Simulation summary

Boltzmann equation in the hybrid HSE06, with Ba's mass set to 9 run on Ba3Lu4O9 (barium lutetium oxide) (R3, No. 146), temperature: 300, mass of: Ba, mass: 9.0 finished: average fractional linewidth Γ/ω at T = 300 K from the HSE06 phonon BTE with a fictitious mass for one atomic species = 14.07 %
r2SCAN run on Mn-Ru compound Mn12Ru17 (I-43m, No. 217) finished: E_form = 0.05 eV per atom
r²SCAN+rVV10 run on Hg2Cd2ZnTe5 (mercury cadmium zinc telluride) (I-4m2, No. 119) finished: r2SCAN-BTE κl ∥ a at 300 K = 0.86 W/m-K, lattice thermal cond. κ_latt ∥ b (T = 300 K, r2SCAN, Boltzmann eq.) = 0.86 W/m-K, c-axis lattice thermal conductivity at 300 K from the Boltzmann transport equation with r2SCAN = 0.52 W/m-K, MFP below which phonons contribute 50% of κ_lat at 300 K (r²SCAN, BTE) = 7.6 nm, isotopically pure average lattice thermal conductivity at 300 K (r2SCAN, BTE) = 0.76 W/m-K, four-phonon scattering rate of heat-carrying phonons normalized to their total rate at 300 K (Boltzmann equation, r2SCAN functional) = 37.9 %
r2SCAN run on Tc-Co compound TcCo (P4/mmm, No. 123) finished: calculated density = 10.52 g/cc, energy above the convex hull of competing phases = 160 meV per atom, DOS at EF = 1.00 per eV per atom
HSE06 run on Cu2CdIn2Se5 (Cm) finished: theoretical Eg^dir = 0.57 eV
r2SCAN run on Ba-Ag-Zn compound Ba3Ag3Zn (Cmcm, No. 63) finished: calculated density = 5.96 g/cc, energy above the convex hull of competing phases = 46 meV per atom, E_coh = 2.54 eV per atom, DOS at EF = 0.63 per eV per atom
r2SCAN run on ScFe10Si2 (C2/m) finished: E_form = -0.19 eV per atom
Boltzmann equation in PET-MAD, on a structure that the potential relaxed and DFT didn't run on wurtzite-derived Mg2SbN3, temperature: 300 finished: average κL at 300 K (MLIP, BTE) = 42.05 W/m-K, highest principal lattice thermal conductivity at 300 K from the Peierls–Boltzmann equation with a machine-learned force field = 47.22 W/m-K, lowest principal lattice thermal conductivity (LTC) at 300 K from a phonon BTE calculation with a machine learning potential (MLP) = 36.39 W/m-K, max-to-min anisotropy ratio of the phonon thermal conductivity at 300 K from BTE calculations with a machine-learned force field = 1.30, direction-averaged LTC in the isotopically pure limit at 300 K (MLP-based phonon BTE) = 43.68 W/m-K, MLIP-BTE average phonon linewidth normalized by frequency at 300 K = 0.47 %
PBEsol run on SmCo2Ge2 (samarium cobalt germanide) (I4/mmm, No. 139) finished: electrical resistivity of a square nanowire 8 nm wide at 300 K = 19.2 micro-ohm cm
r²SCAN+rVV10 run on Ga2CuAsTe2 (I-4m2, No. 119) finished: r2SCAN-BTE κl ∥ a at 300 K = 16.02 W/m-K, lattice thermal cond. κ_latt ∥ b (T = 300 K, r2SCAN, Boltzmann eq.) = 16.02 W/m-K, c-axis lattice thermal conductivity at 300 K from the Boltzmann transport equation with r2SCAN = 9.88 W/m-K, MFP below which phonons contribute 50% of κ_lat at 300 K (r²SCAN, BTE) = 113.3 nm, isotopically pure average lattice thermal conductivity at 300 K (r2SCAN, BTE) = 14.38 W/m-K, four-phonon scattering rate of heat-carrying phonons normalized to their total rate at 300 K (Boltzmann equation, r2SCAN functional) = 14.0 %
r²SCAN+rVV10 run on AuInTe2 (gold indium telluride) (R-3m, No. 166) finished: modulus of rigidity = 19 GPa, elastic modulus (E) = 53 GPa
r²SCAN+rVV10 run on Ba-Al compound Ba2Al (C2/m, No. 12) finished: volume = 47.0 Å^3/atom